| crystal | symmetry | theory | transverse speed of sound in a polycrystal [km/s] | elastic Debye temperature [K] |
|---|---|---|---|---|
| ordered Ga0.8Al0.2N | I-4 | GGA-PBEsol | 4.398 | 650.9 |